Simulation summary

transition-state theory on r2SCAN+rVV10 predicts that the reaction N-H* + Hf(NMe2)4 → N-Hf(NMe2)3* + HNMe2 (Hf(NMe2)4 = tetrakis(dimethylamido)hafnium) at a full inhibitor layer of butyltrihydroxysilane (bound by Si(nBu)(OH)3 + NH2* → SiC4H11O3* + NH3; 3.4 per nm²) on amorphous Si3N4 film surface with NH2 and NH site densities of 4.3 and 4.3 nm⁻², respectively (10 Pa gas pressure, 1.16 nm² cell) (remark: not checked against measurements; from a constrained structure, not a true saddle; its edge-sharing tetrahedra may be unusually reactive; one patch of a glass that a learned potential made; the final products' energy is unknown; the slab has a lower form; with estimated vibrations) has a log10 of the net rate per site in s⁻¹ at 150 °C, ignoring competing reactions of -77.9, a log10 of the net rate per site in s⁻¹ at 250 °C, ignoring competing reactions of -64.3 and a log10 of the net rate per site in s⁻¹ at 350 °C, ignoring competing reactions of -55.0.